{"compound": "SiC", "space_group": "P63/mmc", "system": "(10-10) surface, 7.4 Å film", "method": "PBEsol", "average nearest-neighbour interatomic distance [Å]": 1.986, "distance between the top and bottom atomic planes of the slab [Å]": 6.375, "minimum atomic pair distance r_min [Å]": 1.960}
{"compound": "alpha-PtO2", "space_group": "P-3m1", "method": "rev-vdW-DF2", "orientationally averaged effective hole mass (harmonic average) [m₀]": 2.329}